Computed values

compound	space group	functional	bulk elastic modulus [GPa]
NiAu$_2$In	P4/mmm, #123	PBEsol	155